Computed values

a-HfO2 slab with 6.7 surface OH per nm², reaction [C6H6N]* + HfCp2Cl2 → Cl* + [C6H6N]Hf(C5H5)2Cl (HfCp2Cl2 = dichlorobis(cyclopentadienyl)hafnium) at a full inhibitor layer of aniline (bound by aniline + OH* → C6H6N* + H2O; 4.2 per nm²), less one molecule per cell,, 1.19 nm² supercell, gas pressure 10 Pa by transition-state theory on r2SCAN+rVV10 (remark: not checked against measurements; from a constrained structure, not a true saddle; one patch of a glass that a learned potential made; with estimated vibrations) -> Arrhenius activation energy of the reaction from the adsorbed state (250 °C) 2.14 eV, log10 of the prefactor of the reaction from the adsorbed state in s⁻¹ (250 °C) 13.4, log10 of the rate constant of the reaction from the adsorbed state in s⁻¹ (250 °C) -7.2, log10 of the reverse rate constant in s⁻¹ (250 °C) -7.9, log10 of the reaction probability per collision (250 °C) -17.2
a-Ta2O5 slab with 4.7 surface OH per nm², reaction O-H* + MoO2Cl2 → O-MoO2Cl* + HCl at a full inhibitor layer of butanethiol (bound by BuSH + OH* → C4H9S* + H2O; 3.1 per nm²), less one molecule per cell,, 1.27 nm² supercell, gas pressure 10 Pa by transition-state theory on HSE06-D3(BJ)//r2SCAN+rVV10 (remark: not checked against measurements; an unconfirmed saddle; one patch of a glass that a learned potential made; the slab has a lower form; with estimated vibrations) -> Arrhenius activation energy of the reaction from the adsorbed state (400 °C) 0.61 eV, log10 of the rate constant of the reaction from the adsorbed state in s⁻¹ (400 °C) 8.6, log10 of the reverse rate constant in s⁻¹ (400 °C) 12.1, log10 of the reaction probability per collision (400 °C) -0.6
a-Si3N4 surface bearing 4.3 NH2 groups and 4.3 NH groups per nm², reaction N-H* + HfCp(NMe2)3 → N-Hf(C5H5)(NMe2)2* + HNMe2 (HfCp(NMe2)3 = (cyclopentadienyl)tris(dimethylamido)hafnium) at a full inhibitor layer of 1,2,4-triazole (bound by triazole + NH2* → C2H2N3* + NH3; 3.4 per nm²), 1.16 nm² supercell, gas pressure 10 Pa by transition-state theory on HSE06-D3(BJ)//r2SCAN+rVV10 (remark: not checked against measurements; an unconfirmed saddle; its edge-sharing tetrahedra may be unusually reactive; one patch of a glass that a learned potential made; the slab has a lower form; with estimated vibrations) -> Arrhenius activation energy of the reaction from the adsorbed state (250 °C) 0.64 eV, log10 of the rate constant of the reaction from the adsorbed state in s⁻¹ (250 °C) 6.9, log10 of the reaction probability per collision (250 °C) -6.8
clean tungsten (110) surface, reaction MoCp2H2 → MoH(C5H5)2* + H* (MoCp2H2 = bis(cyclopentadienyl)dihydridomolybdenum) at a full inhibitor layer of (dimethylamino)trimethylsilane (bound by SiMe3(NMe2) → SiC5H14N* + ½ H2; 2.0 per nm²), less one molecule per cell,, 1.48 nm² supercell, gas pressure 10 Pa by transition-state theory on r2SCAN+rVV10 (remark: not checked against measurements; from a constrained structure, not a true saddle; with estimated vibrations) -> Arrhenius activation energy of the reaction from the adsorbed state (250 °C) 0.34 eV, log10 of the prefactor of the reaction from the adsorbed state in s⁻¹ (250 °C) 13.1, log10 of the rate constant of the reaction from the adsorbed state in s⁻¹ (250 °C) 9.8, log10 of the reverse rate constant in s⁻¹ (250 °C) 13.0, log10 of the reaction probability per collision (250 °C) 0.0
4H-SiC(0001) slab with every top-layer silicon atom terminated by one hydrogen atom, reaction Si-H* + BuSH → Si-SBu* + H2 (BuSH = butanethiol), 0.98 nm² supercell, gas pressure 10 Pa by transition-state theory on ωB97M-V//r2SCAN+rVV10 (remark: r2SCAN+rVV10 missed its lab check on sticking probabilities; on the hexagonally stacked one of this polytype's two terraces) -> Arrhenius activation energy of the reaction from the adsorbed state (250 °C) 2.40 eV, log10 of the rate constant of the reaction from the adsorbed state in s⁻¹ (250 °C) -11.4, log10 of the reverse rate constant in s⁻¹ (250 °C) -15.3, log10 of the reaction probability per collision (250 °C) -24.4
clean copper (111) surface, reaction [C6H12S]H* + RuO4 → [C6H12S]ORuO2(OH)* at a full inhibitor layer of hexanethiol (bound by HexSH → C6H13S* + ½ H2; 6.1 per nm²), 1.48 nm² supercell, gas pressure 10 Pa by transition-state theory on rev-vdW-DF2//r2SCAN+rVV10 (remark: not checked against measurements; from a constrained structure, not a true saddle; the top may be a constrained point on the way into the layer; with estimated vibrations) -> Arrhenius activation energy of the reaction from the adsorbed state (250 °C) 1.90 eV, log10 of the rate constant of the reaction from the adsorbed state in s⁻¹ (250 °C) -6.3, log10 of the reaction probability per collision (250 °C) -16.3
clean ruthenium (0001) surface, reaction acetone → C3H5O* + H* (by C-H scission), 1.01 nm² supercell, gas pressure 10 Pa by transition-state theory on optB88-vdW//r2SCAN+rVV10 (remark: r2SCAN+rVV10 missed its lab check on sticking probabilities) -> Arrhenius activation energy of the reaction from the adsorbed state (250 °C) 0.40 eV, log10 of the rate constant of the reaction from the adsorbed state in s⁻¹ (250 °C) 9.1, log10 of the reverse rate constant in s⁻¹ (250 °C) 3.9, log10 of the reaction probability per collision (250 °C) -0.2
Cu2O(100) with 5.6×10¹⁴ cm⁻² bridging OH (copper native oxide model), reaction C2H3O2* + H2O → AcOH + OH* at a full inhibitor layer of acetic acid (bound by AcOH + OH* → C2H3O2* + H2O; 5.6 per nm²), 1.43 nm² supercell, gas pressure 10 Pa by transition-state theory on optB88-vdW//r2SCAN+rVV10 (remark: r2SCAN+rVV10 missed its lab check on layers' densities and losses; the reference surface relaxed to a lower form; the top comes before the co-reactant splits) -> Arrhenius activation energy of the reaction from the adsorbed state (250 °C) 0.82 eV, log10 of the rate constant of the reaction from the adsorbed state in s⁻¹ (250 °C) 4.5, log10 of the reverse rate constant in s⁻¹ (250 °C) 2.9, log10 of the reaction probability per collision (250 °C) -9.5